First-principles data

## LiSi₂P₃ (Cc), (133̄) facet
r2SCAN meta-GGA results
specific surface energy: 0.85 J/m^2

## CaSr₂P₄ (Fdd2), (100) facet
r2SCAN meta-GGA results
specific surface energy: 0.70 J/m^2

## C40 tantalum disilicide, (112̄1) facet
r2SCAN meta-GGA results
specific surface energy: 2.10 J/m^2

## CuGaCr4Se8 (F-43m), (111) surface
r2SCAN meta-GGA results
specific surface energy: 0.65 J/m^2

## beta-tricalcium dinitride, (0001) facet
r2SCAN meta-GGA results
specific surface energy: 0.86 J/m^2

## Ba2SrTeO6 (R-3), (01-12) surface
r2SCAN meta-GGA results
specific surface energy: 1.03 J/m^2

## ErNiGeSi2 (Cmmm), (010) surface, no spin
r2SCAN meta-GGA results
specific surface energy: 1.54 J/m^2

## SnMn (P4/nmm), (102) facet
r2SCAN meta-GGA results
specific surface energy: 0.73 J/m^2